DFT results

Within r2SCAN+rVV10, WF6 (Pnma) is found to have a hole mass (along b) of 7.8 m_e, a hole mass (along c) of 19 m_e and a hole mass (along a) of 23 m_e.
NbCoTe₂ (P2₁/c, monoclinic) was studied in r2SCAN+rVV10, where its field gradient Vzz (Co) equals 5.52 ×10²¹ V/m², its field gradient's asymmetry (Co) equals 0.76, its quadrupole coupling size (Co) equals 56.0 MHz, its highest NQR line (Co) equals 11.3 MHz, its field gradient Vzz (Nb) equals 8.96 ×10²¹ V/m² and its field gradient's asymmetry (Nb) equals 0.26.